Calculated properties

Q: What does WC give for YInS2 in R-3m, No. 166?
A: The lowest optical phonon at the zone centre (negative if imaginary) is 58.06 cm⁻¹.

Task: estimate the DFT (r2SCAN) result for NaInTe2 in I4/mcm, No. 140.
Answer: lowest optical phonon at the zone centre (negative if imaginary) 34.74 cm⁻¹

Task: estimate the PET-OMAD-S (machine-learned potential) result for Nb4SiC2P in P-6m2, No. 187.
Answer: lowest optical phonon at the zone centre (negative if imaginary) 113.9 cm⁻¹

Task: estimate the MACE-MPA-0 (machine-learned potential) result for Ca3Al4Cd2 in P-62m.
Answer: lowest optical phonon at the zone centre (negative if imaginary) 68.09 cm⁻¹

Task: estimate the DFT (r2SCAN) result for AgCr4NiS8 in F-43m, No. 216 (remark: doubtful).
Answer: lowest optical phonon at the zone centre (negative if imaginary) 94.77 cm⁻¹

Q: What does DFT (r2SCAN) give for Sr3In4 in Immm, No. 71?
A: The lowest optical phonon at the zone centre (negative if imaginary) is 40.93 cm⁻¹.

Task: estimate the HSE12s result for CaRhSn in P4/nmm, No. 129.
Answer: lowest optical phonon at the zone centre (negative if imaginary) 99.94 cm⁻¹

Q: What does PET-OMAD-S (machine-learned potential) give for TiNbGa2 in P4/mmm?
A: The lowest optical phonon at the zone centre (negative if imaginary) is 155.1 cm⁻¹.